compound, symmetry, theory, remark, energy of mixing from CsSrF3 and CsPbF3 in the Pm-3m structure [meV/atom]
PbSrCs₂F₆, "Fm3̄m, no. 225", DFT (PBEsol), doubtful: the cell and its end members may not have kept one structure, 3.304